Computed values

Cs2NaInH6 in Fm-3m, cubic, at a pressure of 4.5 GPa
functional: HSE06
calculated Eg: 2.47 eV

Al7P2As3Sb2 in R3m, rhombohedral
functional: HSE06
calculated minimum direct energy gap: 1.278 eV
directionally averaged hole effective mass (harmonic mean): 0.307 m_0

NaKPdC2 in P3m1
functional: sX-LDA
atomic volume: 20.2 Å³/atom

Ta2WB6 in R-3m, rhombohedral
functional: GGA-PBEsol
formation energy per atom: -0.52 eV atom⁻¹

Ca2SnGeAs4 in I-4, tetragonal
functional: HSE06
me*: 1.40 m_0

antiperovskite La3InO in Pm-3m, +2.25% uniaxial strain along [110]
functional: HSE06
calculated Eg: 0.00 eV
observed: unstrained La3InO (perovskite, Pm-3m): band gap = 0 eV (a metal, no gap)

Na2PtIBr5 in P1, triclinic
functional: r2SCAN+D3(BJ)
ρ: 4.901 g/cm3
mean nearest-neighbour (NN) spacing: 2.606 angstrom
cell parameter a: 7.084 angstrom
b lattice parameter: 7.122 angstrom
c: 7.185 angstrom
average distance between each I atom and its closest neighbour: 2.651 angstrom

SnPt2S2TeSe3 in Cm
functional: rVV10
average DOS within approximately ±0.4 eV of the Fermi level: 0.234 states/eV per atom
isotropic shear modulus μ (Hill approximation): 25.89 GPa
E_VRH: 65.15 GPa
ω_max(Γ) of the simulation cell: 271.1 cm⁻¹
mixing enthalpy with respect to C2/m SnPt2S2Se4 and C2/m SnPt2S2Te4: -6.030 meV atom⁻¹
Poisson's ratio (Voigt–Reuss–Hill average): 0.258

TiMoWAl in P4mm, tetragonal
functional: PET-OMat-S (machine-learned potential)
formation energy per atom: -0.19 eV atom⁻¹

ScGeNO2 in Imma, orthorhombic
functional: r²SCAN
atomic volume: 10.1 Å³/atom

Cs3ClI2 in P-3m1, trigonal
functional: PBEsol+D3
atomic volume: 50.2 Å³/atom

In2GaAlO6 in P-6m2, hexagonal
functional: HSE06
calculated Eg: 3.52 eV

NiAuAg2 in R3m, rhombohedral
functional: LDA
average DOS within approximately ±0.2 eV of the Fermi level: 0.663 states/eV per atom
average Fermi velocity: 4.762 10⁵ m/s
spin polarisation near the Fermi level: -26.82 %
largest on-site spin moment: 0.234 μB

Ag2CdSiSeTe3 in Cm, monoclinic, -1.2% (100) biaxial strain
functional: HSE06
calculated Eg: 1.17 eV

Sc3PtNi2 in P4/mmm, tetragonal
functional: GGA-PBEsol
remark: without LO-TO splitting
ω_max(Γ): 266 cm⁻¹

Y2NiMg in P4/mmm, tetragonal
functional: r²SCAN
average DOS within approximately ±0.2 eV of the Fermi level: 0.648 states/eV per atom
direction-averaged ωp: 4.131 eV
bare in-plane plasma frequency ωp,ab: 4.427 eV
Drude plasma energy ħω_p along the c axis: 3.463 eV
direction-averaged ρλ: 14.54 10⁻¹⁶ Ω m²
basal-plane resistivity scaling figure of merit (ρ0λ): 13.61 10⁻¹⁶ Ω m²

Pd3Si2 in R-3m, rhombohedral
functional: r2SCAN+SOC
formation energy per atom: -0.34 eV atom⁻¹

CaAuAs in P-6m2, hexagonal
functional: optB88-vdW
C13: 21.82 GPa
C33: 81.49 GPa
C44: 15.97 GPa
Poisson's ratio (Voigt–Reuss–Hill average): 0.337
vL (polycrystal): 3.538 km s⁻¹
speed of sound (shear waves, polycrystal): 1.754 km s⁻¹

KHI2 in I4/mcm, tetragonal, +3% (001) biaxial strain
functional: r2SCAN+D3(BJ)-ATM
mean clamped-ion dielectric constant: 3.235
n_avg (long-wavelength limit, mean over directions): 1.799
ne − no: -0.248

PtPd2 in Cmcm, orthorhombic, uniaxial [001] strain of -4.5%, laterally clamped
functional: PET-OMat-S (machine-learned potential)
lowest zone-center optical phonon frequency (negative if imaginary): 100.5 cm⁻¹

GdYBi in I4/mmm, tetragonal
functional: HISS
atomic volume: 30.0 Å³/atom

InGa3AsSb3 in Cm, at 6 GPa
functional: r²SCAN
calculated Eg: 0.00 eV

La4Sb2S3 in P-3m1, trigonal
functional: r2SCAN+D3(BJ)
remark: without LO-TO splitting
ω_max(Γ): 229 cm⁻¹

SnMgSe2 in P63mc, hexagonal
functional: r2SCAN+rVV10
cell parameter a: 4.115 angstrom
c: 15.35 angstrom
ρ: 4.439 g/cm3
mean nearest-neighbour (NN) spacing: 2.632 angstrom
shortest bond length from Mg to its first coordination sphere: 2.539 angstrom
maximum distance from Mg to its first-shell neighbors: 2.640 angstrom